Crystal; System; Theory; Remark; Arrhenius desorption activation energy of the intact molecule at 250 °C [eV]; log10 of the rate coefficient for molecular desorption in s⁻¹ at 150 °C; log10 of the rate coefficient for molecular desorption in s⁻¹ at 250 °C
amorphous SiO₂ film surface with an areal OH density of 4.1/nm²; "Mo(CO)6 adsorbed on a full inhibitor layer of butyl(dimethylamino)dimethylsilane (bound by SiMe2(nBu)(NMe2) + H* → SiC6H15* + C2H7N; 2.1 per nm²), less one molecule per cell,, supercell area of 1.45 nm²"; transition-state theory on rev-vdW-DF2//r2SCAN+rVV10; "not checked against measurements; one patch of a glass that a learned potential made; the slab has a lower form; with estimated vibrations"; 0.36; 12.2; 13.0